Compound; Symmetry; Theory; Remark; E_form [eV atom⁻¹]
MgGe2S2Se; Immm, orthorhombic; SevenNet-l3i5 (machine-learned potential); -; -0.5
PtCdAg2; P4mm; MACE-MPA-0 (machine-learned potential); -; -0.1
Be3Zn2Se5; R3m, rhombohedral; vdW-DF2; doubtful: it includes the strain energy of another functional's geometry; -0.7
Ru4PtAl5; P4/mmm, tetragonal; r²SCAN; -; -0.8
Zr4HfRu; P4/mmm; r²SCAN+rVV10; -; -0.2
ZrCu2Sn2; I4/mmm, tetragonal; HSE; -; -0.1
Fe5Ni; P4/mmm, tetragonal; DFT-LDA; "not the ground state; doubtful: it includes the strain energy of another functional's geometry"; 0.2
Zn2AlGa3O8; R-3m, rhombohedral; r²SCAN; -; -2.2
NaIn2GaI4; P2/m, monoclinic; GGA-PBEsol; -; -0.7
FeCuP; P4/nmm; DFT-LDA; doubtful: it includes the strain energy of another functional's geometry; -0.4
LuCu2GaS4; I-4; PET-OMat-S (machine-learned potential); -; -0.9
In2Al3Sb5; R3m, rhombohedral; DFT-LDA; doubtful: it includes the strain energy of another functional's geometry; -0.1
Ga3In2N4Sb; Cm, monoclinic; r²SCAN; -; -0.1
Sc2Te3; P21/m; r²SCAN; -; -1.4
K2AgLiTeSe; I212121, orthorhombic; PET-MAD-S 1.6 (machine-learned potential); -; -1.1
Ti3Pt2PdIn2Al; Amm2; HSE; -; -0.8
GaAlN2; P3m1; HSE; doubtful: it includes the strain energy of another functional's geometry; -1.1
Ba2LuAsO6; Fm-3m, cubic; r²SCAN; -; -2.9
Hg2OS; Cm, monoclinic; GGA-PBEsol; -; -0.2
Ag3B; P6322; optB88-vdW; doubtful: it includes the strain energy of another functional's geometry; 0.5
AgZn2AlTe4; I-42m; r²SCAN; -; -0.5
Zn2SnO4 (dizinc stannate); Pbam, orthorhombic; vdW-DF2; -; -1.7
PbCdSn2Te4; Pmmm, orthorhombic; GGA-PBEsol; -; -0.3
Ca2NBr; R3m; GGA-PBEsol; -; -1.5